Calculated properties

We ran RPBE + dilute-defect thermodynamics on Al6Re (Cmcm) (0.2 at.% excess Re) (remark: the same calculation in r2SCAN missed its lab check on diffusion in compounds; a lower path may exist; may depend on the cell's size) and found that its effective activation energy at 300 °C of diffusion by the divacancy, formation plus migration (along b) is 6.45 eV.